Computed values

With the study of adsorption in HSE06+D4 (starting from r2SCAN's structures), we obtain for a (110) slab of zinc-blende AlSb an adsorption energy ΔE_C calculated with HSE06+D4 of 4.13 eV.
Calculations on a (10-10) slab of LiBaP (space group P63/mmc) with the study of adsorption in HSE06+D4 (starting from r2SCAN's structures) yield an adsorption energy ΔE_C calculated with HSE06+D4 of 4.00 eV.
Calculations on a (130) slab of YPdAu (space group Cmcm) with the study of adsorption in HSE06+D4 (starting from r2SCAN's structures) yield an adsorption energy ΔE_C calculated with HSE06+D4 of 3.47 eV, a ΔE_ads(CH3) at the HSE06-D4 level of 0.31 eV and a HSE06-D4 adsorption energy of C relative to that of CH3 of 3.16 eV.